{"formula": "amorphous In-Zn oxide (In:Zn = 1:5)", "case": "In atom (bonded to 5 O and 1 H; to 5 O without the defect; 1.90 Å from the defect) at an O vacancy holding two H (charge 0; as two H on metals; the missing O was bonded to 3 In; nearest metals In at 2.0 Å, In at 2.3 Å, In at 2.8 Å, Zn at 3.5 Å and Zn at 3.6 Å)", "xc": "HSE06 on r²SCAN geometries", "remark": "such values missed their lab check, which had only other elements; a learned potential made the glass", "quadrupole coupling C_Q of ¹¹⁵In [MHz]": 126}